compound & space group & functional & remark & result \\
\hline
Ti3Se & Cmcm & vdW-DF-cx & - & volume 16.2 Å³ per atom \\
Zr2AgNi3In2 & P-4m2 & SevenNet-0 (machine-learned potential) & doubtful: it relaxed to a cell whose proportions differ from the given one's by over 8% & elastic constant C44 30.59 GPa; Poisson's ratio (Hill average) 0.427; longitudinal speed of sound in a polycrystal 4.303 km/s; transverse speed of sound in a polycrystal 1.534 km/s; elastic Debye temperature 202.7 K \\